Compound & Symmetry & Case & Method & Remark & Result \\
\hline
MnAlO$_3$ & P-1, No. 2 & -1.2% biaxial strain in the (001) plane & MACE-MPA-0 (machine-learned potential) & - & energy relative to the unstrained structure 3.360 meV/atom; mean in-plane stress σ$_∥$ (positive = tensile) -4.541 GPa \\
VSSe & - & sheet, -1% biaxial strain in its plane & PET-OMat-S (machine-learned potential) & - & energy relative to the unstrained structure 1.888 meV/atom; avg. in-plane σ$_{2D}$ (tension > 0) -0.998 N/m \\
Bi$_3$SbTe$_6$ & Pm, No. 6 & +3% biaxial strain in the (001) plane & HSEsol & doubtful: it includes the strain energy of another functional's geometry & energy relative to the unstrained structure 14.15 meV/atom \\
WMoTe$_4$ & - & 2D sheet, -1.5% biaxial strain in its plane & SevenNet-l3i5 (machine-learned potential) & - & energy relative to the unstrained structure 4.433 meV/atom; avg. in-plane σ$_{2D}$ (tension > 0) -1.348 N/m \\
α-calcium difluoride & - & -2% biaxial strain in the (001) plane & PET-OMat-S (machine-learned potential) & - & energy relative to the unstrained structure 6.297 meV/atom; mean in-plane stress σ$_∥$ (positive = tensile) -3.685 GPa \\
AlIn$_2$Ga$_3$As$_6$ & Cm, No. 8 & +2.4% shear strain between [001] and [010] & GGA-PBEsol & - & energy relative to the unstrained structure 1.701 meV/atom; shearing stress 0.923 GPa \\
Re$_3$B & Cmcm, No. 63 & +3% uniaxial strain along [010] & PET-OMat-S (machine-learned potential) & - & energy relative to the unstrained structure 10.35 meV/atom; axial stress under uniaxial loading (tensile positive) 8.947 GPa \\
SnC & P63mc & +3% uniaxial strain along [1-100] & PET-OMat-S (machine-learned potential) & - & energy relative to the unstrained structure 10.10 meV/atom; axial stress under uniaxial loading (tensile positive) 6.582 GPa \\
ZnS & P63mc & +0.8% biaxial strain in the (0001) plane & GGA-PBEsol & - & energy relative to the unstrained structure 0.935 meV/atom; mean in-plane stress σ$_∥$ (positive = tensile) 1.252 GPa \\
Ga$_2$AlAs$_3$ & P3m1, No. 156 & -1.5% biaxial strain in the (0001) plane & GFN1-xTB (tight binding) & - & energy relative to the unstrained structure 4.031 meV/atom; mean in-plane stress σ$_∥$ (positive = tensile) -1.941 GPa \\
Cd$_4$Hg$_2$SeS$_5$ & P3m1, No. 156 & +3% biaxial strain in the (11-20) plane & Stillinger-Weber (force field) & - & energy relative to the unstrained structure 16.84 meV/atom; mean in-plane stress σ$_∥$ (positive = tensile) 3.449 GPa \\
SrCu$_2$O$_2$ & I4$_1$/amd, No. 141 & -2% biaxial strain in the (110) plane & PBE+D4 & - & energy relative to the unstrained structure 5.219 meV/atom; mean in-plane stress σ$_∥$ (positive = tensile) -2.830 GPa \\
La$_2$IrIn$_8$ & P4/mmm, No. 123 & +3.6% biaxial strain in the (001) plane & CHGNet 0.3.0 (machine-learned potential) & - & energy relative to the unstrained structure 6.057 meV/atom; mean in-plane stress σ$_∥$ (positive = tensile) 1.099 GPa \\
Zn$_2$GaAl$_3$O$_8$ & Cm, No. 8 & +2.4% biaxial strain in the (100) plane & SevenNet-0 (machine-learned potential) & - & energy relative to the unstrained structure 12.06 meV/atom; mean in-plane stress σ$_∥$ (positive = tensile) 7.381 GPa \\
t-hafnium dioxide & - & -2% biaxial strain in the (001) plane & PW91 & - & energy relative to the unstrained structure 16.41 meV/atom; mean in-plane stress σ$_∥$ (positive = tensile) -11.97 GPa \\
InGaAsSb & Pmm2, No. 25 & +2.4% biaxial strain in the (100) plane & PET-MAD-S 1.6 (machine-learned potential) & - & energy relative to the unstrained structure 10.31 meV/atom; mean in-plane stress σ$_∥$ (positive = tensile) 2.360 GPa \\